| Formula | Symmetry | System | Theory | Result |
|---|---|---|---|---|
| Li2ClF | No. 123 | +3% uniaxial strain along [100] | GW (G0W0 from PBE) | computed VBM–CBM gap 9.62 eV |
| yttrium indium aluminum nitride (YInAl2N4) | No. 12 | - | DFT (PBEsol) | average distance from the In site to its 6 nearest neighbors 2.307 Å |
| HfTiV2O8 | Pm | - | HSE03 | magnetization M 0.17 μB per atom |
| Ti-Pd compound Ti2Pd3 | No. 63 | +2.4% shear strain between [010] and [001] | r2SCAN meta-GGA | near-Fermi-level density of states (DOS, window half-width ≈ 0.2 eV) 0.677 states/eV per atom |